Simulation summary

Q: What does r²SCAN+rVV10 give for a free-standing (011) film of 8 cation layers cut from polar orthorhombic (Pca21) ZrO2 (polar axis c, with 3 × (O replaced by 2 F) on each face per 38 Å² cell) (remark: not checked against measurements)?
A: The ⟨d$_M$–F⟩ for μ_3-F at the positive polar surface is 2.24 angstrom and the average net atomic charge (Bader) of fluorine with 3 cation neighbors at the polarization's positive face is -0.77 e.

Task: estimate the r²SCAN+rVV10 result for the band of the bend of CH bonded to two C and Co (mixed with the C-C stretch of CH bonded to two C and Co; the highest in wavenumber of 6 such; 2 modes per cell) at the reacting site after the step CoCp(CO)2 → Co(C5H5)(CO)* + CO* on pristine Ir(111) slab (supercell cross-section 1.0 nm²) (remark: such values missed their lab check in r2SCAN+rVV10; the product may have lower forms).
Answer: harmonic band position averaged over modes with intensities as weights 1440 cm-1 and harmonic band position after H → D exchange 1324 cm-1

Task: estimate the r²SCAN on HSE06 geometries result for a substitutional manganese impurity at the aluminum site (Mn$_{\mathrm{Al}}$) in wurtzite AlN (charge -1, spin 5/2, about C3v symmetry, nucleus: Al with 4 N at 1.84 to 1.91 Å, 3.08 Å from the atom with the most spin, mean of 3 alike).
Answer: ²⁷Al C$_Q$ -4.16 MHz and net unpaired spin inside the atomic Voronoi polyhedron 0.009 electrons

Task: estimate the r2SCAN result for a Ga atom (bonded to 5 O; 3.78 Å from the defect) at interstitial H (charge -1; as H on metal; nearest metals Ga at 1.6 Å, In at 2.5 Å, Ga at 2.7 Å, Ga at 2.8 Å and In at 3.5 Å) in amorphous indium gallium oxide with an atomic In:Ga ratio of 1:2 (remark: not checked against measurements; a learned potential made the glass; usually not the lowest form at this charge; includes a lasting rearrangement of the glass; without the cell's charged background, about 0.2 eV higher per unit of positive charge; with the core hole its sign may differ).
Answer: Ga 1s binding energy shift without final-state effects, relative to the Ga average in the defect-free film -0.16 eV and initial-state gallium 1s core-electron binding energy minus that of the same atom without the defect 0.08 eV

Q: What does HSE06 give for Sc on Hf's site near the interface of amorphous HfO2 on amorphous SiO2 (0.0 Å into the amorphous HfO2 from interface 2, at a site bonded to 7 O) (remark: one site in one model)?
A: The net spin magnetic moment in charge state -1 is 0.00 μB, the shortest bond length of the Sc atom, to O, charge state -1 is 2.016 angstrom and the IAO charge on the scandium atom (q = -1) is 1.45 e.

Q: What does rev-vdW-DF2 give for an ordered monolayer of the phosphonic acid C12H24F3O3P (R-PO(OH)2 → RPO3H* + ½ H2, R = 12,12,12-trifluorododecyl) on bare Cu(100) (4.51 molecules per nm², 2 per cell) (remark: this kind of calculation missed its lab check; such changes were mostly too negative)?
A: The work-function modification Δϕ due to the coating is 0.68 eV.

Task: estimate the PBEsol on r²SCAN geometries result for vacancy-assisted gallium migration in AlOs (Pm$\bar{3}$m, #221) (Os-site substitutional–vacancy pair, vacancy also on the Os site) (remark: the same calculation in r2SCAN missed its lab check; an upper bound).
Answer: E$_a$ for diffusion at constant c$_v$ 2.90 eV

Task: estimate the LDA result for wurtzite AlN with Sr on 4.17% of the cation sites and Hf on 4.17% of the cation sites (stress-free, one quasi-random Al44Sr2Hf2N48 cell, uniform polarization reversal through the layered hexagonal structure) (remark: not checked against measurements).
Answer: polarisation switching barrier 199.9 meV per formula unit, energy of the switched state relative to the initial state, with the dopant sites unchanged 12.3 meV per formula unit and switched charge density along c divided by two (P$_s$) 129.3 μC/cm2

Q: What does optB88-vdW//rev-vdW-DF2 give for the reaction TiCpCl3(g) + 7 SiH2I2(g) → TiSi2(s) + CpH(g) + 7/2 SiI4(g) + 3/2 SiCl2(g) + 13/2 H2(g) (remark: this method missed its lab check, putting depositions too far uphill)?
A: The electronic reaction energy ΔE$_r$ is 2.99 eV, the Δ$_r$G at 200 °C, p$_i$ = 1 bar for every gas is 0.76 eV, the Δ$_r$G at 300 °C, p$_i$ = 1 bar for every gas is 0.35 eV and the Δ$_r$G at 400 °C, p$_i$ = 1 bar for every gas is -0.07 eV.

Q: What does binary-encounter-Bethe (BEB) theory on G0W0 levels//ωB97X-D3(BJ) give for gaseous TaCl3(OMe) (name: trichloro(methoxo)tantalum) (remark: not checked against measurements)?
A: The 8 eV total electron ionisation (EI) cross-section is 0.0943 Å², the 10 eV total electron ionisation (EI) cross-section is 0.340 Å², the 12 eV total electron ionisation (EI) cross-section is 0.672 Å², the 15 eV total electron ionisation (EI) cross-section is 3.12 Å², the 20 eV total electron ionisation (EI) cross-section is 7.74 Å² and the 30 eV total electron ionisation (EI) cross-section is 13.9 Å².

Task: estimate the ωB97M-V/SMD//B3LYP-D4 result for the aqueous cleavage of the Si-N bond of Si(NH2)3-NH2 (a cluster model of silicon nitride) by OH⁻ (6 further explicit waters, etchant at 1 mol/L, associative path) (remark: this method missed its lab check; the change with temperature is unreliable; ωB97M-V's Si-N barriers are far below those from measured etch rates).
Answer: activation free energy at 80 °C (largest rise from the reactants or any earlier minimum) 64.7 kJ mol⁻¹ and base-10 logarithm of the per-bond Eyring rate in s⁻¹ at 80 °C and an etchant concentration of 1 mol L⁻¹ 3.3

Q: What does CCSD(T)//ωB97X-D3(BJ) give for the gas-phase ion-pair formation e⁻ + GeCl(NMe2) → GeCl⁻ + NMe2⁺ (rearranged) + e⁻ (remark: not checked against measurements)?
A: The thermochemical onset at 0 K is 7.86 eV.

Q: What does r2SCAN give for polar Pca2₁ ZrO$_2$ containing Er on 6.25% of cation sites together with compensating O-site vacancies on 1.56% of O sites ((001) film, -2% biaxial strain, Zr$_{30}$Er$_2$O$_{63}$ SQS cell, homogeneous polarization switching via the tetragonal phase) (remark: the same calculation in r2SCAN+rVV10 missed its lab check; real films switch at far lower fields)?
A: The homogeneous-switching coercive field from the path's steepest slope, forward is 7.6 MV/cm and the intrinsic E$_c$ from the steepest slope of the path (backward) is 5.9 MV/cm.

Q: What does binary-encounter-Bethe (BEB) theory on G0W0 levels//ωB97X-D3(BJ) give for gaseous As(iPr)Cl2 (name: dichloro(isopropyl)arsine) (remark: not checked against measurements)?
A: The peak position of the electron-impact ionization cross section is 68 eV.

Q: What does TASK on r²SCAN geometries give for InGaZnO$_4$ (R3m) doped with tin to 4.9×10²⁰ atoms/cm³ (4% of the zinc sites) (crystalline, Ga and Zn in distinct layers, ordered neutral dopants, lattice constants fixed at pristine r2SCAN values, SOC neglected) (remark: not checked against measurements)?
A: The rms electron–impurity matrix element times supercell volume at momentum transfer 0.50 Å⁻¹, 0.80 eV from the band edge is 290 eV Å³.

Task: estimate the HSE06 on r²SCAN+rVV10 geometries result for monolayer SnTe (SnS type) (at +2% strain along the zigzag axis with the other axis held, in a form with no polar shift, on the polar form's lattice) (remark: not checked against measurements).
Answer: total energy with respect to the polar structure 22.63 meV per 4-atom cell

Q: What does HSE06 give for interstitial H near the interface of amorphous SiO2 on β-Ga2O3(-201) (1.5 Å into the amorphous SiO2 from interface 2, bonded to 1 O at charge +1, bonded to 1 Ga at charge -1) (remark: one site in one model; the H stays a proton, with its electrons on the stack's own atoms)?
A: The net spin magnetic moment in charge state 0 is 1 μB, the shortest bond length of the H atom, to O, charge state 0 is 0.965 angstrom, the IAO charge on the hydrogen atom (q = 0) is 0.43 e and the peak single-atom spin from Hirshfeld population analysis, on Ga, in the 0 charge state is 0.53 μB.

Task: estimate the CCSD(T)//ωB97X-D3(BJ) result for the ionizing collision of an electron with a free Mo(SiH$_3$)F$_5$ molecule producing Mo(SiH$_3$)F$_4$ + F⁺ + 2e (remark: not checked against measurements; some of this molecule's thresholds have a large triples correction).
Answer: thermochemical onset at 0 K 20.83 eV

Q: What does ωB97M-V/C-PCM//B3LYP-D4 give for cleavage of Si-O in Si(OSiH$_3$)$_2$(OH)-OH by OH⁻ in water, Si(OSiH$_3$)$_2$(OH)-OH being a cluster model of SiO$_2$ (3 additional explicit water molecules, 1 M etchant, associative mechanism) (remark: this method missed its lab check)?
A: The Gibbs free energy of association of the separated reactants into the reactant complex at 25 °C is -16.4 kJ mol⁻¹, the Gibbs energy of activation for TS1 measured from the separated reactants (Si-O formation and H transfer, 25 °C) is 37.0 kJ mol⁻¹, the Gibbs free energy of the intermediate (adduct) relative to the separated reactants at 25 °C is 2.3 kJ mol⁻¹, the ΔG‡ of the second TS (Si–O scission with H transfer, 25 °C) measured from the separated reactants is 35.6 kJ mol⁻¹ and the ΔG(separated reactants → product complex) at 25 °C is -15.3 kJ mol⁻¹.

Task: estimate the r²SCAN on HSE06 geometries result for Ag on C's site in C (Fd-3m) (charge 0, spin 3/2, about Td symmetry, nucleus: C with 3 C at 1.49 Å and 1 Ag at 1.90 Å, 1.9 Å from the atom with the most spin, mean of 4 alike).
Answer: net unpaired spin inside the atomic Voronoi polyhedron 0.413 electrons

Task: estimate the r2SCAN result for an O atom (bonded to 1 Ga and 3 Zn; 3.53 Å from the defect) at an O vacancy holding two H (charge +2; as one H on metal and a hydroxyl; the missing O was bonded to 1 Ga and 3 Zn; nearest metals Zn at 1.7 Å, Zn at 2.0 Å, Zn at 2.9 Å, Ga at 3.0 Å and Zn at 3.1 Å) in amorphous gallium zinc oxide with an atomic Ga:Zn ratio of 1:2 (remark: such values missed their lab check; a learned potential made the glass; includes a lasting rearrangement of the glass; the sign means little, as η is near 1).
Answer: electric quadrupole coupling constant C_Q of the O-17 nucleus 1.99 MHz and electric field gradient asymmetry parameter 0.98

Task: estimate the r²SCAN+rVV10 result for the band of the wag of NH2 bonded to Si (the higher in wavenumber of 2 such; one mode per cell) at the reacting site after the step N-H* + HfCl4 → N-HfCl3* + HCl on β-Si3N4(10-10) with 4.5 NH2 and 4.5 NH per nm² (1.3 nm² cell) (remark: such values missed their lab check in r2SCAN+rVV10; the product may have lower forms).
Answer: band position (harmonic approximation) 767 cm-1

Task: estimate the rev-vdW-DF2 result for Co(CO)* on Al/Co-terminated CoAl(110) precovered with 6.6 Al(CH$_3$)/nm² (cell cross-section 0.91 nm^2) (remark: this method missed its lab check on clean surfaces).
Answer: formation energy w.r.t. Co(s) + CH$_4$(g) + H$_2$O(g) + H$_2$(g) 0.68 eV and weakening of adsorption relative to the clean surface (positive if weaker) -1.26 eV

Task: estimate the PBE0-D3(BJ)//ωB97X-D3(BJ) result for the MoO(OH)Cl$_3$···H$_2$O precursor complex on the gas-phase protolysis pathway to MoO(OH)$_2$Cl$_2$ + HCl (S = 0) (remark: not checked against measurements).
Answer: ΔH_298 with respect to the isolated reactants -57.7 kJ mol⁻¹